## amorphous In-Zn-O with In:Zn = 1:5, Zn atom (bonded to 5 O; to 4 O without the defect; 3.49 Å from the defect) at an O vacancy holding two H (charge +2; as one H on metal and a hydroxyl; the missing O was bonded to 3 In; nearest metals In at 2.1 Å, In at 2.2 Å, In at 2.9 Å, Zn at 3.5 Å and In at 3.6 Å)
r²SCAN results
remark: such values missed their lab check; a learned potential made the glass
QCC C_Q for Zn-67: 27.2 MHz
quadrupole asymmetry parameter η: 0.49

## amorphous In-Zn-O with In:Zn = 5:1, metal atom (of those within 4 Å) whose 1s level changes most at an O vacancy (charge +2)
LAK on r2SCAN geometries results
remark: such values missed their lab check, which had only other elements; a learned potential made the glass; some sites aren't minima in HSE06; some sites include a lasting rearrangement of the glass
mean absolute ¹¹⁵In NQCC (C_Q) for 7 sites occupied by In: 264 MHz
¹¹⁵In quadrupole coupling e²qQ/h (C_Q), smallest magnitude among 7 sites occupied by In: 142 MHz
largest ¹¹⁵In NMR quadrupolar coupling magnitude C_Q among 7 sites where the atom in question is indium: 488 MHz
1σ spread in the magnitude of C_Q(¹¹⁵In) across 7 In sites: 109 MHz

## Hf-alloyed BaTiO₃ perovskite with 2 Hf on the Ti sublattice per 8 formula units, single SQS, zero stress, space group Cm, pseudocubic a ≤ b ≤ c
PBEsol results
remark: the same calculation in r2SCAN+rVV10 missed its lab check; the cell is polar, so this may be a frozen ferroelectric's response
soft TO mode frequency for E ∥ a: 157 1/cm
soft-mode frequency ω_s in the b direction: 157 1/cm
c-axis soft-mode frequency: 153 1/cm
relative weight of the soft mode in the phonon part of the permittivity (E ∥ a): 0.13
fraction of the b-axis ionic permittivity due to the soft mode: 0.13
relative weight of the soft mode in the phonon part of the permittivity (E ∥ c): 0.37

## CoHCl* → CoCl* + H* on Co(0001)
rev-vdW-DF2 results
length of the breaking Co-H bond in the transition state: 2.31 Å
rigid-slab imaginary frequency at the first-order saddle point, given as a positive number: 496 1/cm
Bader charge on the adsorbate in the transition state (net): -0.45 e
ZPE(TS) − ZPE(reactant state): -0.05 eV

## amorphous In-Ga-O with In:Ga = 1:1, O atom (bonded to 3 In and 1 Ga; 3.36 Å from the defect) at an O vacancy (charge +2; the missing O was bonded to 2 In and 1 Ga; nearest metals In at 2.2 Å, In at 2.2 Å, Ga at 2.3 Å, Ga at 3.5 Å and Ga at 3.5 Å)
r²SCAN results
remark: such values missed their lab check; a learned potential made the glass
NQCC C_Q for ¹⁷O: 3.03 MHz
quadrupole asymmetry parameter η: 0.71

## a-SiO₂ surface, OH coverage 4.1 nm⁻², reaction O-H* + (O)2InMe* → (O)3In* + CH4 (later ligand exchange; following O-H* + InMe3 → O-InMe2* + CH4 and then O-H* + O-InMe2* → (O)2InMe* + CH4; the grafted In is bonded to two O of the surface), cell cross-section 1.45 nm² parallel to the surface
transition-state theory on ωB97M-V//r2SCAN+rVV10 with a CCSD(T) cluster correction results
remark: r2SCAN+rVV10 missed its lab check on barriers; may be largely strain; one patch of a glass that a learned potential made
log10 k (s⁻¹) for barrier crossing from the initial state of the path, 100 °C: -7.2
log10 k (s⁻¹) for barrier crossing from the initial state of the path, 200 °C: -3.1
log10 k (s⁻¹) for barrier crossing from the initial state of the path, 300 °C: -0.4
log10 k (s⁻¹) for barrier crossing from the initial state of the path, 400 °C: 1.5

## amorphous In-Ga-Zn oxide (In:Ga:Zn = 1:3:6), O atom (neighbours Ga at 1.93 Å (which has 4 O), Zn at 1.96 Å (3 O), Zn at 1.97 Å (4 O), In at 2.25 Å (6 O); 2.26 Å from the defect) at an O vacancy (charge 0; the missing O was bonded to 2 In, 1 Ga and 1 Zn; nearest metals Zn at 1.8 Å, In at 1.8 Å, Ga at 2.3 Å, In at 2.6 Å and Zn at 3.3 Å)
LAK with a full core hole on r2SCAN geometries results
remark: such values missed their lab check; a learned potential made the glass; it may ionize in a larger cell
ΔE_onset (O K-edge XAS, relative to the same atom without the defect): -0.31 eV
O K-edge absorption centroid shift relative to the same atom without the defect: -0.12 eV

## periclase (MgO), (Na_Mg–V_O) defect complex, lowest-energy configuration for each charge state
HSE06 results
remark: the supercell may bias an open shell's anisotropy; not checked against measurements
minimum dE_f/dε over defect orientations for biaxial tensile strain in the (001) plane, charge state 0: -127 meV/%
(dE_f/dε_∥)_max over orientations, (001) biaxial strain, tension positive, q = 0: -67 meV/%
strain derivative of the defect formation energy for uniaxial stress along [110] (tensile strain positive), charge state 0, minimum over defect orientations: -61 meV/%
dE_f/dε for uniaxial stress ∥ [110] (ε > 0 in tension, q = 0, max. over orientations): -32 meV/%

## free-standing HfO₂ slab (parent phase: tetragonal P42/nmc, orientation: (110), cation layers: 6), bare slab constrained to its own symmetry, lateral cell dimensions optimized, areas based on the original cut, indices in the 3.6 × 3.6 × 5.2 Å basis
r2SCAN+rVV10 results
remark: not checked against measurements; keeps its phase only while its symmetry is held
E_surf (mean of both faces): 2.19 J/m^2
relative energy ΔE referenced to monoclinic P21/c bulk: 719.8 meV per cation
absolute vacuum-level difference between the two surfaces: 0.00 eV

## gaseous GeFCl2⁺, singlet, cation of: dichlorofluorogermyl radical
ωB97X-D3(BJ) results
distance between the germanium and fluorine atoms: 1.671 Å
Ge–Cl interatomic distance (central atom to ligand): 2.026 Å
bond angle ∠(Cl–Ge–Cl): 126 degrees
angle subtended at Ge by Cl and F: 117 degrees

## bare CoSi2(111), ending in a Si-Co-Si trilayer, Mo atom (bonded to 2 O and 2 Cl, and to 3 Co and 2 Si of the surface) of intact adsorbed MoO2Cl2, coverage 0.91 per nm²
PBEsol ΔSCF on r2SCAN+rVV10 geometries results
remark: its lab check passed, but had no case like this; partly dissociated, with a bond stretched by over 18%; its calibration, in a metal, may not carry over; less sure for a transition metal in a compound
Fermi-referenced Mo 3d5/2 XPS binding energy calibrated to a single measured peak: 228.47 eV

## Ru (P6₃/mmc, hexagonal), Si_Ru center
r²SCAN results
point-defect relaxation volume from a 216-site supercell calculation: -1.0 Å³
nearest defect atom–Ru distance: 2.64 Å
Q_Bader(Si), defect atom: 0.34 e

## pristine NiAl(110), C atom (bonded to N and 3 C) of intact adsorbed tBuNH2, coverage = 1.08/nm2
r2SCAN ΔSCF on r2SCAN+rVV10 geometries results
remark: not checked against measurements
initial-state part of the C 1s shift (relative to C bonded to N and 3 C in gaseous tBuNH2, after adding the adsorbate-free surface's work function): 1.86 eV

## splitting of chemisorbed SiH₂Cl₂ into adsorbed SiH₂Cl and a chlorine adatom on Si-terminated Mo₃Si(110)
RPBE//rev-vdW-DF2 results
remark: not checked against measurements
energy of reaction with all species adsorbed separately: 0.17 eV

## WS2, recoiling S atom, 2H polytype, bonded to 3 W, 150-atom cell at 0 K, at r2SCAN+rVV10's lattice, kicked about 3° off the line of one of its bonds, towards that neighbour, 3° from pointing at a bonded neighbour, 47° from the c axis, on a line that passes 0.1 Å from the W atom 2.4 Å ahead
r2SCAN molecular dynamics results
remark: not checked against measurements
minimum recoil energy to leave any persistent lattice defect: 16.4 eV
E_d (Frenkel defect, not necessarily of the primary knock-on atom): 16.4 eV

## Os2Al3 (I4/mmm), interstitial Al
PBEsol + defect scattering theory results
remark: not checked against measurements; may not be converged with the cell's size; a host atom left its site as it relaxed; spin-orbit coupling would change it
direction-averaged residual resistivity per atomic percent in the dilute limit: 35.3 μΩ cm per at.%

## Si0.5Ge0.5(100)-(2×1), with one H on each dimer atom, etch step Cl2(g) → Cl (on a further Si) + Cl (on a further Si), with the surface's Ge-Si and Ge-Si parted (the first reaction of Cl2 near the Ge-Ge back bond of (*Ge)2(*SiH)GeH), 1.22 nm² cell
r2SCAN+rVV10 results
remark: this method missed its lab check on barriers; a lower path may exist; another bond may react more easily; one random arrangement of the alloy; the path was followed in a higher electronic state
activation barrier relative to the adsorbed state: 0.27 eV
transition-state energy vs. reactants at infinite separation: -0.03 eV
barrier for the reverse step, starting from an intermediate: 1.90 eV
highest overall barrier between any state and a later state on the energy profile: 0.58 eV

## β-Si3N4 (P63/m), interstitial Si, net spin 0 μB at charge +2 and 1 μB at charge +1
HSE06 results
mass-weighted structural difference ΔQ = (Σ m_i ΔR_i²)^½ between charge states +2 and +1: 2.43 amu^½ Å
largest single-atom relaxation between charge states +2 and +1: 0.37 Å

## reaction NbCp2* + H* → Nb(Cp)* + CpH* on Si-terminated NbSi2(10-12)
optB88-vdW//rev-vdW-DF2 results
remark: this method puts whole depositions too far uphill
energy of reaction with all species adsorbed separately: -1.16 eV

## Si-H bond oxidation by aqueous peracetic acid (Si cluster model Si(SiH₃)F₂-H), 1 M etchant, +3 explicit H2O, multi-step oxidation
LC-ωPBE-D3(BJ)/SMD//B3LYP-D4 results
remark: this method missed its lab check; the change with temperature is unreliable
log10 of the pseudo-first-order Eyring rate constant per bond in s⁻¹ at 80 °C and 1 mol/L etchant: -2.4

## La+Ta co-substituted Hf₀.₅Zr₀.₅O₂ with the tetragonal P42/nmc structure (cation-site fractions: 6.25% La, 6.25% Ta), cell and ions relaxed to zero stress, single Hf₁₄Zr₁₄La₂Ta₂O₆₄ SQS cell
r²SCAN results
remark: not checked against measurements
mean optical dielectric constant: 4.91

## GaSb-I, In_Ga center, atoms exchanged with reservoirs of the pure elements
r2SCAN+rVV10 with HSE06 band edges results
remark: an unsure finite-size correction; not checked against measurements
formation energy for E_F in the middle of the band gap: 0.15 eV
favored charge state for the Fermi level at the gap center: 0.00 e

## surface reaction IrH(CO)_ads → IrH_ads + CO_ads over Ir(111)
RPBE//rev-vdW-DF2 results
remark: this method puts whole depositions too far uphill
energy of reaction with all species adsorbed separately: 0.27 eV

## AuAl (P21/m)
PBEsol results
remark: not checked against measurements
combined area of the spin-up and spin-down Fermi surfaces: 22.5 Å⁻²
⟨v_F⟩: 11.3 ×10⁵ m/s
Fermi-level DOS per atom: 0.223 states/(eV atom)